compound, space group, theory, bulk modulus K [GPa], experiment
SrCdO2, Pnma, DFT-PBEsol, 104, -
PtPd2In, P4/mmm, PET-OMAD-S (machine-learned potential), 166, -
Sc2Ti2O7, C2/m, PET-OMAD-S (machine-learned potential), 138, -
V5Au, Cmmm, DFT-PBEsol, 203, -
Zr4PN3, Pm-3m, DFT-PBEsol, 216, -
MgCdSc8Zr2, I4/mmm, DFT-PBEsol, 63, -
HgZn5Se2Te4, P3m1, DFT-PBEsol, 52, -
YZn2Ge, P4/mmm, PET-OMAD-S (machine-learned potential), 78, -
In6GaAlAs8, R3m, PET-OMAD-S (machine-learned potential), 55, -
Zn2STe, P3m1, DFT-PBEsol, 60, -
Ga5AlN6, C222, DFT-PBEsol, 190, -
Hf2TaW2N5, P3m1, DFT-PBEsol, 327, -
Nb4Ru, R-3m, HISS, 224, -
Ir2CuGa, Fm-3m, PET-OMat-S (machine-learned potential), 227, -
Ba2MgS3, P-3m1, DFT-PBEsol, 53, -
TiNb3Ru, R3m, DFT-HSE06, 198, -
post-perovskite MgGeO3, Cmcm, PET-OMAD-S (machine-learned potential), 175, "MgGeO3 (ilmenite, R-3): bulk modulus 195 GPa (powder, isothermal, diamond anvil cell XRD)"
Li2Mg2InGaO6, C2, DFT-PBEsol, 139, -
NiAuCd2, R3m, DFT-PBEsol, 105, -
MgCd2BeSe4, Pm, PET-MAD-S 1.6 (machine-learned potential), 52, -
BeCdSi2P4, I-4, DFT-PBEsol, 89, -
Cd2Hg2SeTe3, Pmm2, DFT (LDA), 49, -
beta-SrBr2, -, DFT-PBEsol, 32, -
Ca8CoPt, Fm-3m, DFT-PBEsol, 29, -